DFT results

Formula, Symmetry, Functional, Atomic volume [A^3/atom]
Pb4STe2Se, C2/m, PBEsol, 29.9